Simulation summary

crystal  symmetry  system  functional  remark  computed surface electronic gap [eV]
(11-20)-oriented neodymium phosphate surface  P6_222  half a plane of O termination above half a plane of O, half a plane of Nd2P2, half a plane of O, 2 O, half a plane of O and NdP  DFT-r2SCAN  4f levels left out  5.46
(100)-oriented Fe2MnCa3O8 surface  P2_1  half a plane of O termination above O  r2SCAN+U  -  1.12
Re3S4Br  P21/c  (011) surface, ending in Br over S  DFT-r2SCAN  -  0.82
BaCuScTe3  Cmcm  (130) surface, ending in Cu over Ba  r2SCAN+rVV10  -  0.42
(100)-oriented NbGdNaKO5 surface  P4/nmm  2 O termination above KNaGdNbO  DFT-r2SCAN  -  3.07
(10-14)-oriented DyNaSe2 surface  R-3m  DyNaSe2 termination above DyNaSe2  r2SCAN+rVV10  4f levels left out  2.17
Ge4Te3Se  P2/c  (001) surface, ending in 2 Ge over Te3Se  r2SCAN+rVV10  -  0.32
(10-17)-oriented Ca2SeS surface  R-3m  half a plane of S termination above Ca  DFT-r2SCAN  -  2.55
(01-12)-oriented rhombohedral iron(III) fluoride surface  -  half a plane of F termination above F and Fe  r2SCAN+U  -  2.91
(10-11)-oriented KPO2NH surface  R-3  O termination above KO  DFT-r2SCAN  -  5.54
NaHgPO4  Cmcm  (010) surface, ending in half a plane of O over Hg  DFT-r2SCAN  -  2.20
(001)-oriented Rb4B9S9 surface  P-1  Rb termination above S  DFT-r2SCAN  -  3.30